Computed values

With HSE06, we obtain for Li3SbO4 [P2/c] a calculated least direct gap of 5.25 eV and a calculated band gap with spin-orbit coupling of 5.15 eV.